First-principles data

[r2SCAN] CsSrI3 in Pnma, (100) surface: surface energy = 0.2 J m-2
[r2SCAN+rVV10] Ni₂CoZrP in I4̄m2: maximum on-site magnetic moment = 1.91 μ_B, volume magnetization μ0M = 0.34 T, unsigned degree of spin polarisation at EF = 23 %, E(lowest non-FM order) − E(FM) = 7 meV per magnetic atom
[a learned potential, quasi-harmonic to first order, on a structure that the potential relaxed and DFT didn't] W₁₀O₃N₁₅ in Cm: average linear thermal expansion coefficient at room temperature (machine-learning potential) = 3.4 ppm/°C, mean linear thermal expansion coefficient from 300 to 1000 K predicted by a machine-learning potential = 4.5 ppm/°C, average Grüneisen parameter at room temperature from a machine-learning potential = 1.03, thermal pressure coefficient at room temperature from a machine-learning potential = 2.65 MPa/K
[r2SCAN] CrZr4O8 in P21212: crystal density = 5.94 g cm⁻³, cohesive energy Ec = 7.11 eV/atom, DOS at EF = 0.072 per eV per atom
[HSE06] Mg₃SeS₂ in Cc: calculated E_gap = 4.1 eV
[r2SCAN] Ag₃CuNi in Pbcm (remark: the magnetic order is undecided): maximum on-site magnetic moment = 0.79 μ_B, volume magnetization μ0M = 0.10 T, unsigned degree of spin polarisation at EF = 43 %, E(lowest non-FM order) − E(FM) = 1 meV per magnetic atom
[PBEsol] TiHf(3 1 0) surface in Pm3̄m: surface energy = 1.8 J m-2
[r2SCAN+rVV10] Ru₃S in P4/nmm: formation enthalpy = -0.1 eV/atom
[r2SCAN] Mn₂MoTi in Fm3̄m: cell volume per atom = 13 Å3/atom
[r2SCAN+U] MgNiZrO4 in P4122: magnetic moment = 0.0 μB per atom
[r2SCAN] AlGaNi in F4̄3m: shear modulus of elasticity = 50 GPa, Young modulus = 133 GPa
[r2SCAN] Cd3ZnO4 in R-3m: formation enthalpy = -1.3 eV/atom